First-principles data

r2SCAN+rVV10 gives AgBi2O3F (P2_1/m) a theoretical Eg^dir of 2.08 eV and a theoretical E_gap with SO coupling of 1.52 eV. DD-RSH-CAM gives B on Dy's site in Dy2O3 (Ia-3) (site 8a at 0 0 0) a spectral width of the emission at T = 300 K (e⁻ capture, initial q = +1) of 0.72 eV. r2SCAN+U predicts that the (010) surface of Li2FeBr4 (Cmmm) (ending in half a plane of FeBr2 over Br) has an E_CBM − ESS (lowest unoccupied surface state) of 0.29 eV and an average surface stress (fxx + fyy)/2 (positive in tension) of 0.6 N/m. r2SCAN+rVV10 with HSE06 band edges predicts that V on Mg's site in Mg2CdTe3 (Cc) (site 4a at 0 0.08 0, in the growth that favours it most) has a formation energy E_f of the defect with charge +3 for a Fermi level at the top of the valence band of 0.87 eV, a formation energy E_f of the defect with charge +2 for a Fermi level at the top of the valence band of 0.25 eV, a formation energy E_f of the defect with charge +1 for a Fermi level at the top of the valence band of 0.01 eV, a formation energy E_f of the defect with charge 0 for a Fermi level at the top of the valence band of 1.16 eV, a formation energy E_f of the defect with charge -1 for a Fermi level at the top of the valence band of 3.90 eV and a formation energy E_f of the defect with charge -2 for a Fermi level at the top of the valence band of 7.42 eV. r2SCAN+U gives the (111) face of bismuth cobalt manganese oxide (Bi2CoMnO6) (C2/c) (O (out of Bi2O2) termination above Bi2O (out of Bi2O2) and O, from the bulk band edges) an electron affinity (EA) of 3.83 eV. HSE06 hybrid DFT gives Mg on Al's site next to Zn on Al's site in alpha-Al2O3 (R-3c) a net spin moment at charge +1 of 3 μ_B, a net spin moment at charge 0 of 2 μ_B, a net spin moment at charge -1 of 1 μ_B and a net spin moment at charge -2 of 0 μ_B. r2SCAN meta-GGA predicts that the (Cl(S)–N(S)) defect complex in 2H-MoS2 (P6_3/mmc) has an association energy (> 0 is attractive) for Cl(S)^1+ + N(S)^1- -> (Cl(S)–N(S))^0 of 0.70 eV and an association energy (> 0 is attractive) for Cl(S)^0 + N(S)^1- -> (Cl(S)–N(S))^1- of 0.32 eV. r2SCAN with HSE06 band edges gives V(W) in SrWON2 (P1) (site 1a at 0.64 0.62 0.11, in equilibrium with the phases into which the crystal would decompose) (remark: further charges may be stable) a formation energy E_f of the defect with charge +2 for a Fermi level at the top of the valence band of 2.59 eV, a formation energy E_f of the defect with charge -1 for a Fermi level at the top of the valence band of 6.98 eV, a formation energy E_f of the defect with charge -2 for a Fermi level at the top of the valence band of 8.06 eV, a formation energy E_f of the defect with charge -3 for a Fermi level at the top of the valence band of 9.65 eV and a formation energy E_f of the defect with charge -6 for a Fermi level at the top of the valence band of 14.02 eV. HSE06 hybrid DFT gives the (100) face of tin tungsten oxide (SnWO4) (P2_13) (O termination above O, from the bulk band edges) an electron affinity (EA) of 3.12 eV. DD-RSH-CAM predicts that Se vacancy in Ba5Se4S (Immm) (site 4j at 0.5 0 0.3) (remark: further charges may be stable) has a (2+/1+) level relative to the valence band maximum of 2.16 eV, a (2+/1+) level's depth below the conduction band minimum of 1.33 eV, a (1+/0) level relative to the valence band maximum of 3.24 eV and a (1+/0) level's depth below the conduction band minimum of 0.25 eV. r2SCAN with HSE06 band edges gives V(O) in ScAlTeO6 (P-31c) (in the growth that favours it most) (remark: further charges may be stable) a formation energy E_f of the defect with charge +2 for a Fermi level at the top of the valence band of -2.25 eV, a formation energy E_f of the defect with charge +1 for a Fermi level at the top of the valence band of -0.18 eV and a formation energy E_f of the defect with charge 0 for a Fermi level at the top of the valence band of 2.05 eV. r2SCAN+U gives MgV4O10·4H2O (P-1) a mean atomic volume of 10.9 Å³ per atom. HSE06 hybrid DFT predicts that H(i) in zinc rhodium selenide (ZnRh2Se4) (Fd-3m) has a (1+/0) level relative to the valence band maximum of 0.92 eV, a (1+/0) level's depth below the conduction band minimum of 0.41 eV, a (0/1-) level relative to the valence band maximum of 0.96 eV and a (0/1-) level's depth below the conduction band minimum of 0.37 eV. r2SCAN meta-GGA gives the (110) face of Ba3Bi2(PO4)4 (C2/c) (O (out of 3 O) termination above 2 O (out of 3 O) and Ba) a surface energy γ of 0.73 J/m^2. r2SCAN with HSE06 band edges predicts that O vacancy in Ca2VO4Cl (Pbcm) (site 8e at 0.46 0.23 0.62, in the growth that favours it most) (remark: further charges may be stable) has a defect formation energy at mid-gap of 0.68 eV. r2SCAN meta-GGA predicts that the (001) face of hafnium nickel copper silicide (HfNiCuSi2) (I-4m2) (half a plane of NiCu termination above Si) has a surface energy γ of 2.39 J/m^2. HSE06 hybrid DFT predicts that the (11-20) face of HgGa4Sb4Te (R3m) (HgGa4Sb4Te termination above HgGa4Sb4Te, from the bulk band edges) has an electron affinity (EA) of 4.24 eV. r2SCAN meta-GGA predicts that a random alloy of In0.65Sc0.35TaO4 (P2/c) has an E_f of -2.93 eV/atom. HSE06 hybrid DFT gives the (Si(In)–F(i)) defect complex in bixbyite In2O3 (remark: Si_In–F_i(0) is lower with its parts further apart; Si_In–F_i can rearrange into a lower defect) a net spin moment at charge 0 of 0 μ_B. r2SCAN with HSE06 band edges gives Cl(O) in B-Ta2O5 (site 4e at 0 0.1 0.25, in the growth that favours it most) (remark: further charges may be stable) a defect formation energy at mid-gap of -0.09 eV. HSE06 hybrid DFT gives the (C(O)–Li(Ga)) defect complex in beta-Ga2O3 (C2/m) (remark: C_O–Li_Ga(-1) has rearranged away from the named sites; C_O–Li_Ga(-2) has rearranged away from the named sites) a (1-/2-) level relative to the valence band maximum of 3.66 eV and a (1-/2-) level's depth below the conduction band minimum of 0.52 eV. HSE06 hybrid DFT predicts that the (11-20) face of sodium cobalt selenide (Na6CoSe4) (P6_3mc) (Na (out of NaSe) termination above Se (out of NaSe) and Na, from the bulk band edges) has an electron affinity (EA) of 1.39 eV. r2SCAN+rVV10 with HSE06 band edges gives P on S's site in Ba3TiS5 (I4/mcm) (site 16l at 0.15 0.65 0.35, in the growth that favours it most) a formation energy E_f of the defect with charge +3 for a Fermi level at the top of the valence band of 1.20 eV, a formation energy E_f of the defect with charge +2 for a Fermi level at the top of the valence band of 0.38 eV, a formation energy E_f of the defect with charge +1 for a Fermi level at the top of the valence band of 0.58 eV and a formation energy E_f of the defect with charge -1 for a Fermi level at the top of the valence band of 2.46 eV. r2SCAN with HSE06 band edges predicts that V(O) in M-type LuTaO4 (site 8f at 0.25 0.47 0.22) has a luminescence band width at 300 K for capture of a hole by the defect with charge +1 of 0.70 eV.